a-InGaZnO₄ obtained at a quenching rate of 3 K ps⁻¹, Ga atom (neighbours O at 1.81, 1.83 and 1.89 Å; H at 1.67 Å; nearest metal Zn at 3.01 Å; 1.67 Å from the defect) at an O vacancy holding two H (charge +2; as one H on metal and a hydroxyl; the missing O was bonded to 2 In and 1 Ga; nearest metals Ga at 1.9 Å, In at 2.0 Å, In at 2.3 Å, Ga at 3.3 Å and Zn at 3.6 Å); r2SCAN ΔSCF (remark: not checked against measurements; a learned potential made the glass; without the cell's charged background, about 0.2 eV higher per unit of positive charge); ΔBE(Ga 2p) relative to the Ga mean in the defect-free film 0.21 eV
amorphous Ga2O3, Ga atom (neighbours O at 1.89, 1.91, 1.97 and 2.07 Å; H at 1.60 Å; nearest metal Ga at 2.93 Å; 1.6 Å from the defect) at an O vacancy holding two H (charge 0; as two H on metals; the missing O was bonded to 3 Ga; nearest metals Ga at 1.7 Å, Ga at 1.9 Å, Ga at 2.1 Å, Ga at 2.9 Å and Ga at 3.2 Å); r2SCAN ΔSCF (remark: not checked against measurements; a learned potential made the glass); ΔBE(Ga 2p) relative to the Ga mean in the defect-free film 0.16 eV
wurtzite gallium mononitride (P6₃mc, hexagonal), (S_N + Va_N) complex, charge 0, atom: Ga with 2 N at 1.96 to 1.97 Å, 1 S at 2.40 Å and 1 Ga at 2.47 Å, 1.7 Å from the defect; r2SCAN ΔSCF (remark: such values missed their lab check, which had only other elements); Ga 2p BE shift vs. pristine crystal -0.21 eV; Ga 2p initial-state CLS vs. defect-free bulk 0.26 eV; final-state contribution to the Ga 2p core-level shift relative to the perfect crystal -0.47 eV